{"formula": "triclinic Cd2CuC10N4O8H14Cl4", "sg": "P-1, triclinic", "xc": "r²SCAN", "net magnetic moment μ [Bohr magnetons per atom]": 0.02}
{"formula": "orthorhombic Nb3P4", "sg": "Immm, orthorhombic", "xc": "PET-MAD-S 1.6 (machine-learned potential)", "remark": "doubtful: it relaxed to a cell whose proportions differ from the given one's by over 8%; without LO-TO splitting", "maximum zone-center phonon frequency (no LO-TO splitting) [1/cm]": 603}
{"formula": "monoclinic Ge2ZrSnO6", "sg": "Pm, monoclinic", "xc": "SevenNet-l3i5 (machine-learned potential)", "lowest optical-branch frequency at the BZ center (negative for an imaginary mode) [1/cm]": -220.4}
{"formula": "tetragonal Bi3Ca7O2", "sg": "I4/mmm, tetragonal", "case": "at the lattice parameters of Sr7Bi3O2", "xc": "GGA-PBEsol", "c33 [GPa]": 22.04, "c44 [GPa]": 15.43, "ν_VRH": 0.200, "longitudinal sound speed in the polycrystalline material [km s⁻¹]": 2.851, "shear sound speed (polycrystalline) [km s⁻¹]": 1.745, "Debye temperature from elastic constants [K]": 185.8}